BaGeLi<sub>2</sub>STe<sub>3</sub> (Cm, no. 8) / r2SCAN+rVV10 / hole effective mass at 13° from the c axis 1.8 m_e / effective hole mass at right angles to that direction 0.54 m_e